amorphous InGaZnO4 of low density (5.53 g/cm³), In atom (with a share of the trapped electrons; neighbours O at 2.05, 2.14 and 2.18 Å; nearest metal In at 2.93 Å; 2.65 Å from the defect) at an O vacancy holding one H (charge -1; as H on metal; the missing O was bonded to 3 In and 1 Ga; nearest metals Ga at 2.0 Å, In at 2.2 Å, In at 2.3 Å, In at 2.7 Å and In at 3.0 Å)
functional: r2SCAN meta-GGA
remark: not checked against measurements; a learned potential made the glass; metals trap two of the electrons, and in HSE06 such forms are almost never as stable as charge +1; without the cell's charged background, about 0.2 eV higher per unit of positive charge; with the core hole its sign may differ
initial-state In 1s binding-energy shift (relative to its element's mean in the defect-free film): 0.23 eV
initial-state In 1s binding-energy shift (relative to the same atom without the defect): 0.19 eV